Computed values

1. amorphous InGaZnO4 of low density (5.24 g/cm³), Ga atom (bonded to 4 O; 3.65 Å from the defect) at interstitial H (charge -1; as H on metal; nearest metals Zn at 1.7 Å, Zn at 1.8 Å, Zn at 2.9 Å, In at 3.0 Å and Ga at 3.6 Å): r2SCAN (remark: not checked against measurements; a learned potential made the glass; usually not the lowest form at this charge; includes a lasting rearrangement of the glass; without the cell's charged background, about 0.2 eV higher per unit of positive charge; with the core hole its sign may differ) Ga 1s binding energy shift in the initial-state approximation, relative to the Ga mean in the pristine film -0.11 eV, initial-state ΔBE(Ga 1s) vs. the same atom without the defect -0.07 eV
2. Ga$_{2}$O$_{3}$ in the amorphous phase, Ga atom (bonded to 5 O; 3.97 Å from the defect) at an O vacancy (charge +2; the missing O was bonded to 3 Ga; nearest metals Ga at 2.1 Å, Ga at 2.1 Å, Ga at 2.3 Å, Ga at 2.7 Å and Ga at 3.1 Å): r2SCAN (remark: not checked against measurements; a learned potential made the glass; without the cell's charged background, about 0.2 eV higher per unit of positive charge; with the core hole its sign may differ) Ga 1s binding energy shift in the initial-state approximation, relative to the Ga mean in the pristine film 0.51 eV, initial-state ΔBE(Ga 1s) vs. the same atom without the defect -0.03 eV
3. a-GaZnO (Ga:Zn = 2:1), Ga atom (with a share of the trapped electrons; neighbours O at 1.88, 1.90 and 1.99 Å; nearest metal Ga at 2.40 Å; 3.27 Å from the defect) at an O vacancy holding one H (charge -1; as H on metal; the missing O was bonded to 3 Ga; nearest metals Ga at 1.9 Å, Ga at 1.9 Å, Ga at 2.3 Å, Zn at 3.2 Å and Ga at 3.3 Å): r2SCAN (remark: not checked against measurements; a learned potential made the glass; metals trap two of the electrons, and in HSE06 such forms are almost never as stable as charge +1; without the cell's charged background, about 0.2 eV higher per unit of positive charge; with the core hole its sign may differ) Ga 1s binding energy shift in the initial-state approximation, relative to the Ga mean in the pristine film -0.17 eV, initial-state ΔBE(Ga 1s) vs. the same atom without the defect -0.24 eV
4. amorphous In-Ga-Zn oxide (In:Ga:Zn = 3:1:2), Ga atom (with a share of the trapped electrons; neighbours O at 1.85, 1.88 and 1.91 Å; nearest metal Zn at 2.72 Å; 1.71 Å from the defect) at an O vacancy (charge 0; the missing O was bonded to 1 In, 1 Ga and 2 Zn; nearest metals Ga at 1.7 Å, Zn at 1.8 Å, Zn at 1.9 Å, In at 2.6 Å and Ga at 3.3 Å): r2SCAN (remark: not checked against measurements; a learned potential made the glass; with the core hole its sign may differ) Ga 1s binding energy shift in the initial-state approximation, relative to the Ga mean in the pristine film 0.40 eV, initial-state ΔBE(Ga 1s) vs. the same atom without the defect 0.19 eV